DFT results

Formula	Symmetry	Case	Functional	Remark	Result
(1̄11) facet of monoclinic HfO₂ hydroxylated to 2.3 terminal and 2.3 bridging OH sites per nm²	-	band of the symmetric C-H stretch of CH3 bonded to O (3 modes per cell) at the reacting site after the step O-H* + Hf(OMe)4 → O-Hf(OMe)3* + MeOH, A_cell = 1.3 nm²	r²SCAN+rVV10	such values missed their lab check in r2SCAN+rVV10; the product may have lower forms	ω_harm (lowest mode of the band) 2971 1/cm; harmonic frequency ω of the band's highest-frequency mode 2995 1/cm; harmonic vibrational frequency for an electric field normal to the surface 2978 1/cm
AlN (aluminum nitride)	P6₃mc	ordered alloy with Sc substituting for 1 of 8 Al atoms, hexagonal wurtzite, P3m1-symmetric Al₇ScN₈ cell with no net charge, shear deformation in the (101̄0)[1̄21̄0] system, otherwise stress-free	r²SCAN	-	Al-N bond length (most elongated bond of this type) under a shear strain of 0% 1.925 angstrom; Al-N bond length (most elongated bond of this type) under a shear strain of 1.4% 1.928 angstrom; Al-N bond length (most elongated bond of this type) under a shear strain of 3.5% 1.933 angstrom; Al-N bond length (most elongated bond of this type) under a shear strain of 7% 1.941 angstrom; Al-N bond length (most elongated bond of this type) under a shear strain of 10.5% 1.952 angstrom; Al-N bond length (most elongated bond of this type) under a shear strain of 14% 1.963 angstrom
gaseous ZrCpF	-	name: (cyclopentadienyl)fluorozirconium	PBE0-D3(BJ)//ωB97X-D3(BJ)	the singlet is spin-contaminated, so the true gap is probably about twice this	singlet–triplet electronic energy gap (ES − ET) 0.15 eV
monoclinic InGaZnO₄ (IGZO)	P2/m	(Al_{Ga}–Li_{Zn}) defect complex, Ga and Zn ordered in rows, charge -1, atom: Li with 5 O at 1.95 to 2.47 Å, part of the defect	r²SCAN ΔSCF	such values missed their lab check, which had only other elements	Li 1s binding energy minus that of lithium substituting for zinc in charge state -1 0.02 eV; initial-state contribution to the Li 1s core-level shift relative to substitutional Li on the Zn site in charge state -1 0.02 eV; final-state screening term in ΔEB(Li 1s) relative to Li_Zn(q = -1) 0.00 eV
OH-functionalized amorphous SiO₂ (4.1 groups/nm²)	-	reaction O-H* + SiH2Me2 → O-SiHMe2* + H2 (first ligand exchange), lateral cell size 1.45 nm²	HSE06-D3(BJ)//r²SCAN+rVV10	one patch of a glass that a learned potential made	theoretical thin-slab band gap including surface states before the reaction 7.32 eV; E_HOMO − E_vac of the slab before the reaction step -9.09 eV; vacuum-aligned lowest empty level of the slab before the surface reaction -1.78 eV; theoretical thin-slab band gap with surface states for the activated complex 5.21 eV; theoretical post-reaction bandgap of the thin slab with surface states included and any volatile product desorbed 6.75 eV; energy of the slab's highest occupied state with respect to vacuum after reaction and desorption of any gaseous byproduct -8.29 eV
bare Ir(111) slab	-	F atom (bonded to C; one of 6 alike) of intact adsorbed hexafluoroacetylacetone (enol), surface concentration Γ = 0.98 nm⁻²	PBEsol ΔSCF on r²SCAN+rVV10 geometries	its lab check passed, but had no case like this	F 1s BE (vs. EF, one-point calibration to experiment) 686.87 eV
the gas-phase reaction Rh(acac)(cod) → Rh(acac) + cod	-	acac: acetylacetonato, cod: 1,5-cyclooctadiene	a collision-limit estimate on CCSD(T)//PBE0-D3(BJ)	not checked against measurements; a ground state's spin is unsure	log10(k∞,max/s⁻¹) at 200 °C -23.0; log10(k∞,max/s⁻¹) at 300 °C -15.4; log10(k∞,max/s⁻¹) at 400 °C -10.0
the reaction Ta(NH3)* → Ta* + NH3* on N-terminated ε-TaN(10-11)	-	-	harmonic transition-state theory on optB88-vdW//rev-vdW-DF2	the same calculation in rev-vdW-DF2 missed its lab check on barriers	log10 of the forward rate coefficient in s⁻¹ at 200 °C 0.7; log10 of the forward rate coefficient in s⁻¹ at 300 °C 2.6; log10 of the forward rate coefficient in s⁻¹ at 400 °C 4.0; lg(k_rev/s⁻¹) at 300 °C, site-normalised, unit coverages 2.9
YNi4Si	Cmmm	with the a axis shorter than b	PBEsol + Boltzmann transport	the same calculation in r2SCAN missed its lab check	electron-phonon resistivity at 295 K along [100] 18.5 μΩ-cm; ρph along the b axis at 295 K 11.6 μΩ-cm; phonon-limited electrical resistivity along c at 295 K 14.6 μΩ-cm; average electrical resistivity over crystal directions at 295 K, phonon scattering only 14.4 μΩ-cm
Y-doped polar orthorhombic ZrO₂ (Pca2₁) with Y on 12.5% of cation sites and charge-compensating vacancies on 3.12% of O sites	-	σ = 0, Zr₂₈Y₄O₆₂ SQS (one configuration), monodomain, direction 1 = longest axis, direction 3 = +P defined from the fluorite structure	r²SCAN+rVV10	a more distorted form of the stress-free polar phase is lower	clamped-ion piezoelectric coefficient e33 0.54 C/m²; internal-strain part of the piezoelectric stress constant e33 -1.56 C/m²; clamped-ion elastic stiffness constant c33 413 GPa
C40 VSi2	P6222	-	PBEsol + Boltzmann transport	the same calculation in r2SCAN missed its lab check	electron-phonon resistivity at 295 K along [100] 60.5 μΩ-cm; phonon-limited electrical resistivity along c at 295 K 32.6 μΩ-cm; average electrical resistivity over crystal directions at 295 K, phonon scattering only 47.1 μΩ-cm
vacuum-separated ZrO₂ (001) slab containing 4 cation planes and constructed from the tetragonal structure (space group P42/nmc)	-	planes indexed in a 3.6 Å × 3.6 Å × 5.2 Å cell, no surface passivation, after in-plane cell relaxation, using pre-relaxation areas	r²SCAN+rVV10	not checked against measurements; the film left that phase as it relaxed, and what it became depends on the search	cation interlayer distance d_1,2, counted from the surface and averaged over the two sides of the slab 2.470 angstrom; cation interlayer distance d_2,3, counted from the surface and averaged over the two sides of the slab 2.784 angstrom
polar orthorhombic (Pca21) HfO2 with Y on 3.12% of the cation sites, Sc on 3.12% of the cation sites and compensating vacancies on 1.56% of the O sites	-	stress-free, one quasi-random Hf30YScO63 cell	HSE06	not checked against measurements	mean optical dielectric constant 4.36
diamond-cubic germanium	Fd3̄m	(P_{Ge}–Oᵢ) defect complex, at the measured lattice, charge +1, atom: O with 1 P at 1.57 Å and 1 Ge at 1.84 Å, part of the defect	r²SCAN	-	net Bader charge on O in the ground state -1.46 e
surface-bound CHNH₂ on silicon-terminated CoSi₂(111)	-	-	rev-vdW-DF2	-	total net Bader charge summed over the adsorbate atoms -0.93 e; work-function difference between the surface with and without the adsorbate, one adsorbate per 1.12 nm² -0.85 eV; highest harmonic vibrational frequency of the adsorbate 3373 1/cm
gaseous CoHF	-	name: fluorohydridocobalt	ωB97X-D3(BJ)	-	distance between the cobalt and hydrogen atoms 1.575 angstrom; distance between the cobalt and fluorine atoms 1.770 angstrom; angle subtended at Co by F and H 180 degrees
protolytic elimination of HI from SiH₂I₂ + N₂H₄ to form SiH₂INHNH₂ in the gas phase	-	-	transition-state theory with Eckart tunneling on PBE0-D3(BJ)//ωB97X-D3(BJ)	the same calculation in ωB97M-V missed its lab check on rates	log₁₀[k∞(100 °C)/(cm³ molec⁻¹ s⁻¹)] -15.0; log₁₀[k∞(200 °C)/(cm³ molec⁻¹ s⁻¹)] -14.9; log₁₀[k∞(300 °C)/(cm³ molec⁻¹ s⁻¹)] -14.8; log₁₀[k∞(400 °C)/(cm³ molec⁻¹ s⁻¹)] -14.7
orthorhombic NiSi (nickel monosilicide)	Pnma	freestanding 0.84 nm thick membrane with (001) surface orientation, made, 12 atomic layers thick, terminated on each side by Si 0.59 Å above the next Ni plane before relaxation, ordered top-side Cl adsorption at 5.9×10¹⁴ atoms/cm²	r²SCAN	-	geometry-optimised interlayer separation (layers 1 and 2 from the top) 0.649 angstrom; geometry-optimised interlayer separation (layers 2 and 3 from the top) 0.583 angstrom; geometry-optimised interlayer separation (layers 3 and 4 from the top) 0.470 angstrom
Cl-passivated Si(001)-(2×1) with rebonded SB step edges	-	reaction Ge2H6(g) + Cl* → GeH3* + GeH3Cl(g) (exchange with a surface group; the two bonds swap partners) at a surface Si atom that is rebonded to a step, lateral cell area of 4.73 nm²	HSE06-D3(BJ)//r²SCAN+rVV10 with a ωB97M-V cluster correction	not checked against measurements; other bonds change too; the product isn't quite the equation's	overall reaction energy, from separated reactants to separated products 1.32 eV; reaction energy excluding product desorption (separated reactants to adsorbed products) 1.01 eV; E_des of the gaseous product 0.31 eV
Al segregant at the Ta-terminated Mo(110)/WC-type TaN(0001) coincidence interface	-	most open Mo site substituted (one solute per 1.05 nm²), 15:14 commensurate cells, misorientation 0.4°, TaN strains 1.4% and -0.7%	r²SCAN	not checked against measurements; an idealized interface, with no sites tried inside the TaN	dopant or impurity segregation energy, bulk Mo substitutional site as zero (negative if trapped) 0.07 eV
bare, unpassivated (110) RuAl	-	C atom (bonded to O and Cr, and to 2 Ru and Al of the surface; one of 4 alike) of intact adsorbed Cr(CO)6, surface concentration Γ = 1.00 nm⁻²	PBEsol ΔSCF on r²SCAN+rVV10 geometries	its lab check passed, but had no case like this; at best metastable, as a reacted form is lower	C 1s BE (vs. EF, one-point calibration to experiment) 285.48 eV
the aqueous cleavage of the Ti-N bond of Ti(OH)3-NHTi(OH)3 (a cluster model of the oxidised surface of a nitride of Ti) by H2SO4	-	3 further explicit waters, etchant at 1 mol/L, its parts already together, a path on which the metal first binds the new group	r²SCAN-D4/SMD//B3LYP-D4	this method missed its lab check; the change with temperature is unreliable; rough, as its top isn't a saddle; the metal has fewer neighbors than in many solids, so may react far more easily than its film; the metal may hold too few waters; ωB97M-V's barriers on metals are below measured ones; forms with a further bridge, which can be much lower, were left out	common logarithm of the transition-state theory (TST) rate per bond per second with 1 molar pre-associated etchant at 80 °C 7.2; common logarithm of the transition-state theory (TST) rate per bond per second with 1 molar pre-associated etchant at 160 °C 8.5
gas-phase reaction MgCp(CF3) → MgCp + CF3	-	-	a collision-limit estimate on PBE0-D3(BJ)	not checked against measurements	log10(k∞,max/s⁻¹) at 200 °C -12.0; log10(k∞,max/s⁻¹) at 300 °C -6.8; log10(k∞,max/s⁻¹) at 400 °C -3.2
gas-phase dissociative ionization e⁻ + AlMe2(vinyl) → AlMe2⁺ + C2H3 + 2 e⁻	-	-	r²SCAN-D4//ωB97X-D3(BJ)	not checked against measurements	minimum energy thermochemically required for the reaction at 0 K 9.88 eV